Simulation summary

A (110) slab of LaLuN$_{2}$ (lanthanum lutetium nitride) [P4/mmm, tetragonal] (12.4 Å film) was studied in MACE-MPA-0 (machine-learned potential), where its E$_{surf}$ equals 0.48 J/m².
Substitutional lead on the antimony site (PbSb) in a sheet of SbNbSe$_{4}$ (under +3% of biaxial strain in its plane, 25% Pb) was studied in PBEsol, where its work function equals 5.58 eV.
A neutral interstitial hydrogen atom ($\mathrm{H_{i}}$) in HfSnSiGeO$_{8}$ [I$\bar{4}$m2, tetragonal] (24-atom cell, from the pure elements) was studied in PBE (remark: doubtful: it includes the strain energy of another functional's geometry), where its formation energy equals 1.27 eV.
Within PBEsol, ScInO$_{3}$ (scandium indium oxide) [R3c, rhombohedral] is found to have a stiffness matrix element C33 of 230.7 GPa, a stiffness matrix element C44 of 71.37 GPa, a Poisson's ratio ν$_{H}$ in the Hill approximation of 0.323, a polycrystalline longitudinal sound velocity of 6.891 km/s, a polycrystalline transverse sound velocity of 3.524 km/s and a Θ$_{D}$ (elastic) of 512.0 K.
Within r²SCAN, neutral antisite lithium on the indium sublattice (LiIn) (next to 4 Ag, 3 In and 7 Li) in Li-Ag-In compound Li$_{2}$AgIn$_{2}$ [R3m, rhombohedral] (35-atom cell) is found to have a DOS near E$_{F}$ (about ±0.4 eV) of 0.222 states/eV per atom.
A neutral As vacancy in Ga3AlAsSb3 [R3m] (32-atom cell, from the pure elements) was studied in SevenNet-l3i5 (machine-learned potential), where its formation energy equals 2.48 eV.
Within LDA, CdMg5Se6 [P3m1] is found to have a Voigt–Reuss–Hill shear modulus of 15.17 GPa, a Hill-averaged Young's modulus of 41.46 GPa, a stiffness matrix element C11 of 73.96 GPa, a stiffness matrix element C12 of 44.63 GPa, a stiffness matrix element C13 of 38.25 GPa and a stiffness matrix element C33 of 75.36 GPa.
the Th-Bi compound Th$_{5}$Bi$_{3}$ [P6$_{3}$/mcm, hexagonal] was studied in r2SCAN+SOC (remark: doubtful: it includes the strain energy of another functional's geometry), where its heat of formation equals -0.50 eV/atom.
CoNiGeSi(001) [P2$_{1}$/m, monoclinic] (5.9 Å film) was studied in optB88-vdW (remark: doubtful: it includes the strain energy of another functional's geometry), where its E$_{surf}$ equals 1.77 J/m².
The (110) surface of gamma-TiAl [P4/mmm] (10.0 Å film) was studied in LDA, where its DOS near E$_{F}$ (about ±0.2 eV) equals 0.910 states/eV per atom.
Within PBE, the (110) surface of RbNaHI [P4mm] (12.3 Å film) is found to have an ionization potential (IP) of 4.68 eV.
Within rev-vdW-DF2, L10 PdPt(110) (17.5 Å film) is found to have a work function of 5.67 eV.
Neutral antisite antimony on the aluminum sublattice (SbAl) (site 2 of 3) in Ga$_{2}$Al$_{3}$Sb$_{4}$As [Cm, monoclinic] (30-atom cell, from the pure elements) was studied in PBE, where its formation energy equals 1.63 eV.
Within EAM (force field), a (10$\bar{1}$0) slab of Ag-Cu compound AgCu$_{2}$ [P$\bar{3}$m1, trigonal] (4.7 Å film) is found to have an E$_{surf}$ of 1.20 J/m².
Within PBE, a neutral carbon vacancy defect (VC) (site 4 of 6) in SnSi$_{2}$C$_{3}$ [P3m1, trigonal] (36-atom cell) is found to have an average outward movement of the atoms coordinating the defect site of 0.001 angstrom and a maximum host-atom displacement Δr$_{max}$ of 0.247 angstrom.
Within PBEsol, a neutral nitrogen vacancy defect (VN) (site 2 of 4) in GeSi$_{2}$N$_{4}$ [P2$_{1}$/m, monoclinic] (28-atom cell, from the pure elements) (remark: doubtful) is found to have a formation energy of 5.15 eV.